1. CaMnSb2 in I4/mmm, pressure: 8 GPa: PET-OMat-S (machine-learned potential) volume 21 Å³ per atom
2. half-Heusler ZrPtGe in F-43m, on the lattice of TiPtGe: r²SCAN calculated smallest direct gap 2.220 eV